DFT results

r2SCAN predicts that Sc2CoCu [P4/mmm] has a ⟨ε2^inter⟩ (800–2500 nm) of 28.

r2SCAN gives ZrPd2Au [Pmmn] a ⟨ε2^inter⟩ (800–2500 nm) of 19.

r2SCAN gives SrCuAl2Si [I4mm] a ⟨ε2^inter⟩ (800–2500 nm) of 18.

r2SCAN predicts that MgVCo2 [P4/mmm] has a ⟨ε2^inter⟩ (800–2500 nm) of 25.

r2SCAN predicts that Lu3Ge4 [Cmcm] has a ⟨ε2^inter⟩ (800–2500 nm) of 26.

r2SCAN gives Sr2Pt2Ag [Immm] a ⟨ε2^inter⟩ (800–2500 nm) of 15.

r2SCAN gives La2Ru2Ga [Cmce] a ⟨ε2^inter⟩ (800–2500 nm) of 32.

r2SCAN predicts that Ti4Mn3Ru [P4/mmm] has a ⟨ε2^inter⟩ (800–2500 nm) of 36.

r2SCAN predicts that Y2Rh5Sb2 [P4/mmm] has a ⟨ε2^inter⟩ (800–2500 nm) of 42.

r2SCAN predicts that hollandite-type KRu4O8 has a ⟨ε2^inter⟩ (800–2500 nm) of 8.6.

r2SCAN predicts that TmMn6Ge6 [P6/mmm] has a ⟨ε2^inter⟩ (800–2500 nm) of 34.

r2SCAN gives YPd9Au2 [P4/mmm] a ⟨ε2^inter⟩ (800–2500 nm) of 45.

r2SCAN predicts that Ca5Ni2Sb [I4/mcm] has a ⟨ε2^inter⟩ (800–2500 nm) of 22.

r2SCAN predicts that Zr4SnC2P [P-6m2] has a ⟨ε2^inter⟩ (800–2500 nm) of 28.

r2SCAN gives NpB2 [P6/mmm] a ⟨ε2^inter⟩ (800–2500 nm) of 36.

r2SCAN predicts that Pd3ZnB [Cmmm] has a ⟨ε2^inter⟩ (800–2500 nm) of 26.

r2SCAN gives Y2Zn16Si [R3m] a ⟨ε2^inter⟩ (800–2500 nm) of 46.

r2SCAN gives Zr2FeCu [P4/mmm] a ⟨ε2^inter⟩ (800–2500 nm) of 31.

r2SCAN gives Ba3PdAu [C2/m] a ⟨ε2^inter⟩ (800–2500 nm) of 27.

r2SCAN predicts that LaMg2Ag2In2 [R-3m] has a ⟨ε2^inter⟩ (800–2500 nm) of 28.

r2SCAN gives SrGaGe3 [P21/m] a ⟨ε2^inter⟩ (800–2500 nm) of 11.

r2SCAN gives MgPdSi2 [P21/m] a ⟨ε2^inter⟩ (800–2500 nm) of 14.

r²SCAN+rVV10 gives Ag3Pd3Te8 [R-3m] a ⟨ε2^inter⟩ (800–2500 nm) of 32.

r2SCAN gives Ti2TlC MAX phase a ⟨ε2^inter⟩ (800–2500 nm) of 29.

r2SCAN gives ScZr2NiCu2Ga3 [Amm2] a ⟨ε2^inter⟩ (800–2500 nm) of 33.

r2SCAN gives MgIr5 [R32] a ⟨ε2^inter⟩ (800–2500 nm) of 76.

r2SCAN predicts that Pd2AgAu3 [Fddd] has a ⟨ε2^inter⟩ (800–2500 nm) of 19.

r2SCAN gives RuPt [Pmmn] a ⟨ε2^inter⟩ (800–2500 nm) of 108.

r2SCAN gives ScTiSi2 [Amm2] a ⟨ε2^inter⟩ (800–2500 nm) of 27.

r2SCAN gives Pt8Zn2Ga [C2/m] a ⟨ε2^inter⟩ (800–2500 nm) of 55.

r2SCAN gives Pd8AuSi2 [Immm] a ⟨ε2^inter⟩ (800–2500 nm) of 46.

r2SCAN predicts that Sc3Ga4 [I4/mmm] has a ⟨ε2^inter⟩ (800–2500 nm) of 22.